LDA on r2SCAN+rVV10 geometries predicts that a free-standing ZrO$_{2}$ slab (parent phase: monoclinic P21/c, orientation: (111), cation layers: 6) (strontium doping in the second cation plane, 1 Sr in place of Zr plus 1 O vacancy per 49 Å², bare surfaces) (remark: the same calculation in r2SCAN+rVV10 missed its lab check; includes a lasting rearrangement of the host) has an E$_{seg}$ relative to the middle of the film (negative means favorable) of -1.069 eV per Sr.